Computed values

C10H10I2CdN6O2 [P-1] | r²SCAN+D3(BJ) (remark: doubtful: it includes the strain energy of another functional's geometry) | ΔHf: -0.3 eV atom⁻¹
IrCo4 [I4/m] | DFT-PBEsol | ΔHf: 0.0 eV atom⁻¹
CrN2 [P63/mmc] | MS2 | computed Eg (direct): 0.507 eV
RuFeNi4 [Pmmm] | DFT-PBEsol | ΔHf: 0.0 eV atom⁻¹
PtS [P42/m], +2% biaxial strain in the (100) plane | DFT (r2SCAN) | computed Eg (direct): 0.225 eV; vs experimental value: unstrained PtS (P42/mmc): band gap = 0.64 eV (thermal gap)
GaN4 [C2/m] | DFT-PBEsol | ΔHf: 0.4 eV atom⁻¹
Al2InAs3 [Cmc21], -0.75% uniaxial strain along [001] | hybrid DFT (HSE06) | cell volume per atom: 24 Å³/atom
Pt2ZnGe2 [P-3m1] | DFT (r2SCAN) | density of electronic states g(E) within roughly 0.2 eV on either side of the Fermi level: 0.392 states/eV per atom
Mo2SSe3 [P3m1] | rev-vdW-DF2 | elastic stiffness coefficient c33: 51.39 GPa | elastic stiffness coefficient c44: 17.33 GPa | ν_VRH: 0.212
NiSi [Pmmn], +2.4% shear strain between [100] and [001] | DFT-PBEsol | density of electronic states g(E) within roughly 0.2 eV on either side of the Fermi level: 0.280 states/eV per atom | average band velocity magnitude at EF: 5.894 10⁵ m/s | E_strained − E_unstrained: 2.421 meV atom⁻¹ | τ: 2.860 GPa
CoIn2 [Fddd], at 10 GPa | DFT-PBEsol | density of electronic states g(E) within roughly 0.4 eV on either side of the Fermi level: 0.864 states/eV per atom
GeSSe, 2D form | DFT (r2SCAN) | average nearest-neighbour interatomic distance: 2.470 Å | distance between the outermost atomic planes: 2.866 Å | a: 3.513 Å | average distance from the Ge site to its 6 nearest neighbors: 2.484 Å
HfZrIr6B [F-43m], -1.5% biaxial strain in the (001) plane | DFT-PBEsol | density of electronic states g(E) within roughly 0.2 eV on either side of the Fermi level: 0.368 states/eV per atom | E_strained − E_unstrained: 12.13 meV atom⁻¹ | average in-plane normal stress (+ tensile, − compressive): -8.928 GPa
Ti3Cu4 [I4/mmm], -2.4% uniaxial strain along [001], other dimensions held | SevenNet-l3i5 (machine-learned potential) | E_strained − E_unstrained: 6.305 meV atom⁻¹ | uniaxial stress (tension positive): -6.249 GPa
CdGaAlSe3Te [P1] | DFT-PBEsol | bulk modulus B0: 35 GPa
MnFeSe2 [P-4m2], +1.5% uniaxial strain along [001] | DFT (LDA) | computed energy band gap: 0.0 eV
Ti2TaMo [P4/mmm] | MACE-MPA-0 (machine-learned potential) (remark: without LO-TO splitting) | highest optical phonon frequency at Γ: 241 cm-1
Rb2GeBr2I2 [I4/mmm], -2% biaxial strain in the (001) plane | hybrid DFT (HSE06) | a: 5.425 Å | c lattice constant: 18.67 Å | ρ: 3.972 g/cm^3 | average nearest-neighbour interatomic distance: 3.089 Å | minimum distance from Ge to its nearest neighbors: 2.713 Å | largest Ge–ligand distance in the first coordination shell: 3.033 Å
Hg3CdS2Se2 [R-3m], on the lattice of Pb3CdS2Se2 | DFT-PBEsol | density of electronic states g(E) within roughly 0.2 eV on either side of the Fermi level: 0.536 states/eV per atom
Sn2VMo2S10 [P-3m1] | rVV10 | net spin moment: 0.1 μB/atom
TaNb3AsP3 [Cm], -4.5% biaxial strain in the (001) plane | DFT (r2SCAN) | a: 11.45 Å | unit cell dimension b: 3.203 Å | c lattice constant: 7.001 Å | ρ: 8.436 g/cm^3 | average nearest-neighbour interatomic distance: 2.490 Å | minimum distance from Ta to its nearest neighbors: 2.473 Å
Sr2RhZn [Amm2] | SevenNet-l3i5 (machine-learned potential) (remark: without LO-TO splitting) | highest optical phonon frequency at Γ: 206 cm-1
InZnI3 [C2/m] | r²SCAN+rVV10 | median optical transition energy E_med: 5.433 eV
Ba2AuCuAs2 [P-6m2] | DFT (r2SCAN) | ΔHf: -1.0 eV atom⁻¹
CoV2Si2 [P4/mbm] | DFT-PBEsol | net spin moment: 0.2 μB/atom
Np2Rh2Sn [P4/mbm] | DFT-PBEsol | density of electronic states g(E) within roughly 0.2 eV on either side of the Fermi level: 2.737 states/eV per atom | spin polarization near EF: 78.71 % | G_VRH: 33.46 GPa | aggregate Young's modulus Y (VRH): 92.89 GPa | elastic stiffness coefficient c11: 179.2 GPa | elastic stiffness coefficient c12: 114.5 GPa
Ga4Al2P3As3 [Pm], +3.6% uniaxial strain along [100], other dimensions held | DFT-PBEsol | orientationally averaged effective hole mass (harmonic average): 0.153 m0 | E_strained − E_unstrained: 11.88 meV atom⁻¹ | uniaxial stress (tension positive): 4.918 GPa
Ag2S3 [Immm] | r²SCAN+SOC | density of electronic states g(E) within roughly 0.2 eV on either side of the Fermi level: 0.393 states/eV per atom
Pd9HfPb2 [P-3m1] | PET-OMat-S (machine-learned potential) | bulk modulus B0: 133 GPa
C5H3Cl2N [Fmm2] | rVV10 | ΔHf: -0.1 eV atom⁻¹
W2NbSe6 [Cm] | r²SCAN+D3(BJ) | ΔHf: -0.7 eV atom⁻¹
Ti3Cr3C4 [P3m1] | hybrid DFT (HSE06) (remark: doubtful) | cell volume per atom: 12 Å³/atom